In3BiTe4 (Pmmn), Pb substituting for In (site 2 of 2), 1 in 12
functional: GGA-PBEsol
substitutional energy: -0.09 eV

HfNb<sub>2</sub>B<sub>4</sub> (010) surface (Immm), 8.3 Å film
functional: HSEsol
remark: doubtful: it includes the strain energy of another functional's geometry
specific surface energy: 4.51 J m-2

ScPtGa (Pnma), Zr substituting for Sc, 1 in 8
functional: HSE
near-Fermi-level density of states (DOS, window half-width ≈ 0.4 eV): 0.347 states/eV per atom

Mg5Zn3 (P63/mcm), Sn substituting for Zn, 1 in 12
functional: LDA
near-Fermi-level density of states (DOS, window half-width ≈ 0.4 eV): 0.372 states/eV per atom